DFT results

With r2SCAN-L, we obtain for Sn2HfGeN4 (Cm) a calculated smallest direct gap of 1.809 eV.
With DFT (PBEsol), we obtain for ordered Mg0.5Cd0.5Se (I-42d) an orientationally averaged refractive index in the long-wavelength limit of 2.428.
With HSE06 hybrid DFT, we obtain for ordered Cd0.5Zn0.5Te (R3m) a calculated smallest direct gap of 1.633 eV.
Calculations on Ba3SrMg2S6 (Cm) with DFT (PBEsol) yield a lowest zone-centre optic mode frequency (negative when imaginary) of 59.38 cm-1, an ε∞ (isotropic average) of 5.281 and an orientationally averaged refractive index in the long-wavelength limit of 2.298.
Calculations on TaIr4Al5 (P4/mmm) with DFT (PBEsol) yield an average volume per atom of 14.0 A^3/atom.
Calculations on ScZnNiIn (F-43m) with HSE06 hybrid DFT yield a C44 of 70.13 GPa, a Poisson's ratio (Voigt–Reuss–Hill average) of 0.314, an aggregate compressional wave velocity VP of 4.729 km s⁻¹, a transverse acoustic velocity vT in polycrystalline form of 2.465 km s⁻¹ and a θD^el of 323.2 K.
Calculations on SrMgS2O8 (R-3) with PET-MAD-S 1.6+D3(BJ) (machine-learned potential) yield a bulk modulus K of 69 GPa.
Calculations on Cd2HgZnTe4 (Amm2) with r2SCAN meta-GGA yield a length of lattice vector a of 4.556 angstrom, a b of 9.120 angstrom, a length of lattice vector c of 12.92 angstrom, a density of 6.194 g/cm^3 and a ⟨dNN⟩ of 2.750 angstrom.
With HSE06 hybrid DFT, we obtain for LiBSiO4 (I-4) a calculated smallest direct gap of 9.073 eV.
Calculations on Ga2AlPSb2 (I-4m2) (on the lattice of Ga2AlAsSb2) with HSE06 hybrid DFT yield an electronic density of states near the Fermi level (within about 0.2 eV) of 0.355 states/eV per atom.
Calculations on OsSi4P4 (P1) (uniaxial [010] strain of +3%, laterally clamped) with r2SCAN meta-GGA yield a lowest zone-centre optic mode frequency (negative when imaginary) of 180.8 cm-1, an ε∞ (isotropic average) of 13.22 and an orientationally averaged refractive index in the long-wavelength limit of 3.636.
With r2SCAN meta-GGA, we obtain for Li2NbPO6 (R-3) an average volume per atom of 8.9 A^3/atom.